Crystal & Symmetry & Case & Method & Remark & Result \\
\hline
Si2CGe & P3m1 & uniaxial [0001] strain of -2.25% & GFN1-xTB (tight binding) & - & volume per atom 16.4 Å³ per atom \\
Sc2InAl2N5 (scandium indium aluminum nitride) & C2/m & -0.5% (010) biaxial strain & PBEsol & - & hole eff. mass (directional harmonic avg.) 0.583 m0; strain energy 0.899 meV/atom; average in-plane stress (tensile positive) -2.499 GPa \\
brannerite-type V2ZnO6 & - & uniaxial [010] strain of -2.4% & r2SCAN & doubtful & CBM effective mass 1.70 m0 \\
YGa2Al3N6 & P3m1 & - & GLLB-SC & - & CBM effective mass 0.27 m0 \\